formula, space group, case, functional, remark, formation energy [eV atom⁻¹], experimental value
SmPb2VO6, C2/c, -, PBE+U, -, -2.35, -
Ca2Cr2O5, "Pbam, no. 55", -, DFT (LDA), not the ground state; doubtful: it includes the strain energy of another functional's geometry, -2.80, -
RuAl, R-3m, -, DFT-PBEsol, -, -0.34, RuAl (Pm-3m): formation enthalpy -120 kJ/mol
ordered Ca0.5Sr0.5NbO3, "P4/mmm, no. 123", -, DFT-r2SCAN, -, -3.08, -
ZnRuP2, "R3m, no. 160", -, DFT-PBEsol, -, -0.01, -
ordered In0.25Ga0.75Se0.75S0.25, "P3m1, no. 156", -, r2SCAN+D3(BJ), -, -0.67, -
ordered PbS0.125Se0.375Te0.5, "C2/m, no. 12", -, DFT-PBEsol, -, -0.45, -
ordered Cd0.5Zn0.5S0.2Te0.8, "Cm, no. 8", -, DFT (LDA), doubtful: it includes the strain energy of another functional's geometry, -0.42, -
Al4N2PAs, "Imm2, no. 44", -, DFT (LDA), -, 0.08, -
ScYO3, "R3c, no. 161", -, DFT (LDA), doubtful: it includes the strain energy of another functional's geometry, -4.09, -
scandium aluminate (ScAlO3), "R-3c, no. 167", -, DFT-PBEsol, -, -3.31, -
CuCo2MnGe2, "P-3m1, no. 164", -, PET-OMat-S (machine-learned potential), -, -0.12, -
Ga7PSb6, "R3m, no. 160", -, r2SCAN+SOC, doubtful: it includes the strain energy of another functional's geometry, -0.24, -
ReWSe2Te2, P-6m2, -, DFT-PBE, doubtful: it includes the strain energy of another functional's geometry, -0.07, -
Ga3PAs2, "I-4m2, no. 119", -, DFT (LDA), -, -0.34, -
Pb3Ag3AsP2, "P-6, no. 174", -, DFT-PBEsol, -, 0.08, -
SrAl2ZrO6, "R32, no. 155", -, MACE-MPA-0 (machine-learned potential), -, -3.13, -
MgSiP2, Pna21, -, DFT-PBE, -, -0.44, -
SbPt7, "Fm-3m, no. 225", -, MACE-MPA-0 (machine-learned potential), -, -0.11, -
MgReSbBi, I4/mmm, -, DFT-r2SCAN, doubtful: it includes the strain energy of another functional's geometry, 0.42, -
FeNiSi4, "R-3m, no. 166", -, DFT-r2SCAN, -, -0.28, -
HfZrO4, Pmn21, -, SevenNet-l3i5 (machine-learned potential), -, -3.41, -
WNbP2Cl2, P-6m2, -, DFT-PBE, doubtful: it includes the strain energy of another functional's geometry, -0.02, -
ordered Ge0.25Si0.75O2, "P312, no. 149", "P312 configuration, 38% heteroatomic pairs", DFT-PBE, doubtful: it includes the strain energy of another functional's geometry, -2.25, -
ScTaFeCo, "P4mm, no. 99", -, PET-OMat-S (machine-learned potential), -, -0.25, -
NbSiC2, "R3m, no. 160", -, DFT (LDA), doubtful: it includes the strain energy of another functional's geometry, 0.13, -
InNa3Se2, "Pmmm, no. 47", -, DFT-PBEsol, -, -0.57, -
BaSrPCl, "P4/mmm, no. 123", -, PET-OMat-S (machine-learned potential), -, -1.65, -
KLiAgI3, Pmm2, -, DFT-PBE, -, -1.08, -
VTa2NbC4, "Pmm2, no. 25", -, r2SCAN+rVV10, -, -0.66, -
AuCu2Sn, "P-6m2, no. 187", -, DFT (LDA), -, 0.08, -
Cs4GaVAs4, "I222, no. 23", -, DFT (LDA), doubtful: it includes the strain energy of another functional's geometry, -0.49, -